| crystal | space group | method | result |
|---|---|---|---|
| SrRh3Si2 | Imma | r²SCAN | interband ε2 (0.5 eV) 34; interband ε2 (0.75 eV) 19; interband ε2 (1 eV) 15; interband ε2 (1.25 eV) 21; interband ε2 (1.5 eV) 21; interband ε2 (2 eV) 15 |
| CsCaBiO3 | P2_1/m | r2SCAN+rVV10 | distance to the next valence band 0.00 eV |
| Sc4NiIr2 | R-3m | r²SCAN | interband ε2 (3 eV) 10; interband ε2 (5 eV) 11 |
| LaAu4Zn2 | I4/mmm | r²SCAN | states at the Fermi level 0.41 per eV per atom |